Computed values

r2SCAN predicts that a Zn atom (bonded to 4 O; 3.47 Å from the defect) at interstitial H (charge -1; as a hydroxyl; nearest metals Zn at 2.2 Å, In at 2.5 Å, In at 2.6 Å, Ga at 2.7 Å and Zn at 2.7 Å) in amorphous mixed oxide of indium, gallium and zinc in the atomic proportions 2:2:1 (remark: not checked against measurements; a learned potential made the glass; metals trap two of the electrons, and in HSE06 such forms are almost never as stable as charge +1; includes a lasting rearrangement of the glass; without the cell's charged background, about 0.2 eV higher per unit of positive charge; with the core hole its sign may differ) has an initial-state Zn 1s binding-energy shift (relative to its element's mean in the defect-free film) of 0.39 eV and an initial-state Zn 1s binding-energy shift (relative to the same atom without the defect) of 0.16 eV.
rev-vdW-DF2 predicts that Ge in place of one Rh atom 3.7 Å below the Rh(100) surface has a height of Ge above the clean surface's top atoms of -3.75 Å, a displacement of Ge from the lattice site of 0.01 Å, a distance from Ge to the nearest Rh of 2.69 Å, a Bader charge of Ge of 0.46 e and a largest displacement of a host atom of 0.02 Å.